Computed values

HSE06 hybrid DFT predicts that a Co-for-Zn substitution (CoZn) in ZnInGaO4 (space group R3m) (neutral defect with 3 unpaired electrons, host modeled as ordered) has a Co-O bond length (3 nearest O atoms) of 2.00 Å, a spring constant along the Co–O axis for each of the 3 nearest O atoms of 5.5 eV/Å², a Co–O distance (4th nearest O atom) of 2.01 Å, a spring constant along the line from cobalt to the 4th closest oxygen atom of 4.4 eV/Å², a Co–O distance (5th nearest O atom) of 2.41 Å and a spring constant along the line from cobalt to the 5th closest oxygen atom of -1.0 eV/Å².